crystal & symmetry & system & method & remark & result & measured \\
\hline
Hf3TiPt4 & Im-3m & (211) surface & r2SCAN & perhaps lowered by a distortion & surface energy σ 1.5 J m-2 & - \\
Li3MgHf12N16 (lithium magnesium hafnium nitride) & Amm2, orthorhombic & - & r2SCAN & - & volume per atom 11 Å³/atom & - \\
CdZrSnS4 (cadmium zirconium tin sulfide) & Imma, orthorhombic & (211)-oriented surface & r2SCAN+rVV10 & - & surface energy σ 0.4 J m-2 & - \\
B21O24N5 & R32, rhombohedral & - & r2SCAN, quasi-harmonic to first order & relaxed again to a c axis 10% shorter than its try's & r²SCAN orientation-averaged coefficient of linear thermal expansion at 300 K 21.3 10⁻⁶/K; average Grüneisen parameter at 300 K (r2SCAN) 0.14; (∂P/∂T)_V at 300 K (r2SCAN) 0.16 MPa/K & - \\
CsYAgTe3 (cesium yttrium silver telluride) & Cmcm, orthorhombic & - & r2SCAN & - & width of the transparency window above the lowest plasmon 0.00 eV; hyperbolic bandwidth 0.42 eV; C* value in CIELAB colour space 16; L* colour parameter 48; color coordinate a* -3; b* value -15 & - \\
NbTcN (niobium technetium nitride) & P4/nmm, tetragonal & - & anisotropic Eliashberg theory in PBEsol & - & Tc obtained by solving the anisotropic Eliashberg equations 4.8 K & - \\
PbTi3O7 (lead titanium oxide) & I-4m2, tetragonal & - & r2SCANh & - & volume per atom 12 Å³/atom & - \\
MgIn & P4/mmm & (101) surface & r2SCAN & - & WF 3.8 eV & - \\
Ag2Te3 (silver telluride) & R-3m, rhombohedral & - & r2SCAN+rVV10 & - & net transport spin polarization along the majority-spin direction 0.00 %; root-mean-square Fermi speed ⟨v_F²⟩^(1/2) 7.91 10⁵ m/s; lowest plasma frequency ωp along any direction 5.76 eV; product of bulk resistivity and electron mean free path 12.1 10⁻¹⁶ Ω m²; best-axis ρλ product 11.7 10⁻¹⁶ Ω m²; resistivity times electron mean free path along the axis where the product is largest 12.3 10⁻¹⁶ Ω m² & - \\
Cu3Ge5P6 & I-43m & - & r2SCAN & - & net magnetization 0.0 μB/atom & - \\
Th-Ir-Pd compound ThIrPd2 & P4/mmm, tetragonal & spin-orbit: if heavy & Ziman's formula (on r2SCAN's electron-phonon coupling, with PBEsol's spin-orbit correction) & - & temperature coefficient of the phonon-limited resistivity at 300 K (r2SCAN, with any spin-orbit correction) 0.345 % per K & - \\
Sm6OsO12 & R-3 & - & HSE06 & 4f levels left out & calculated direct band gap 1.41 eV & - \\
Ca-Nb-Pd compound CaNbPd6 & Fm-3m, cubic & (110)-oriented surface & PBEsol & - & surface energy σ 1.8 J m-2 & - \\
(S6)(As4O6) & R-3m, rhombohedral & (10-17)-oriented surface & r2SCAN+rVV10 & - & surface energy σ 0.1 J m-2 & - \\
ScHfTe3 (scandium hafnium telluride) & Imm2, orthorhombic & - & r2SCAN & - & rigidity modulus 34 GPa; Young's modulus E 81 GPa & - \\
ScS (scandium sulfide) & P63/mmc, hexagonal & - & r2SCAN & - & crystal density 3.60 g/cm^3; energy relative to competing phases 19 meV/atom; E_coh 5.60 eV per atom; DOS(EF) 0.57 per eV per atom & ScS (Fm-3m): density = 3.59 g/cm³ (pycnometry) \\